HSE06 on r2SCAN geometries gives an O atom (bonded to 2 Ga and 1 Zn; 2.69 Å from the defect) at an O vacancy holding one H (charge +1; as H on metal; the missing O was bonded to 1 In, 1 Ga and 1 Zn; nearest metals Zn at 1.8 Å, In at 2.2 Å, Ga at 2.7 Å, Zn at 3.3 Å and Zn at 3.7 Å) in a-InGaZnO (In:Ga:Zn = 1:3:2) (remark: such values missed their lab check; a learned potential made the glass) a C_Q (e²qQ/h) of ¹⁷O of 6.07 MHz.

HSE06 on r2SCAN geometries predicts that an O atom (bonded to 2 In and 2 Ga at 1.86 to 2.39 Å) in InGaZnO₄ (amorphous, low density, 5.53 g/cm³) (defect-free, quenched sample 6) (remark: such values missed their lab check; a learned potential made the glass) has a C_Q (e²qQ/h) of ¹⁷O of -3.35 MHz.

LAK on r2SCAN geometries predicts that an O atom (bonded to 3 In and 1 Ga at 1.86 to 2.35 Å) in amorphous In-Ga oxide (In:Ga = 1:1) (defect-free, quenched sample 4) (remark: such values missed their lab check; a learned potential made the glass) has a C_Q (e²qQ/h) of ¹⁷O of 3.77 MHz.

LAK on r2SCAN geometries gives an O atom (bonded to 3 In and 1 Zn; 2.55 Å from the defect) at interstitial H (charge -1; as H on metal; nearest metals Zn at 1.7 Å, In at 1.9 Å, In at 2.8 Å, Zn at 3.0 Å and Zn at 3.2 Å) in a-InGaZnO (In:Ga:Zn = 3:1:2) (remark: such values missed their lab check; a learned potential made the glass; usually not the lowest form at this charge; includes a lasting rearrangement of the glass) a C_Q (e²qQ/h) of ¹⁷O of 1.40 MHz.

LAK on r2SCAN geometries predicts that an O atom (bonded to 2 In and 2 Ga; to 2 In, 2 Ga and 1 Zn without the defect; 3.65 Å from the defect) at interstitial H (charge +1; as a hydroxyl; nearest metals Zn at 2.4 Å, Zn at 2.5 Å, Ga at 2.6 Å, In at 2.7 Å and In at 2.8 Å) in a-InGaZnO (In:Ga:Zn = 4:2:3) (remark: such values missed their lab check; a learned potential made the glass) has a C_Q (e²qQ/h) of ¹⁷O of -2.33 MHz.